First-principles data

According to RPBE, C at the Σ5 symmetric tilt GB in bcc Mo with boundary plane (210) and tilt axis [001] (1.13 solute atoms/nm²) (remark: the same calculation in r2SCAN missed its lab check) has an impurity segregation energy at its preferred segregation site, relative to its preferred site in bulk molybdenum (negative if bound) of -2.10 eV.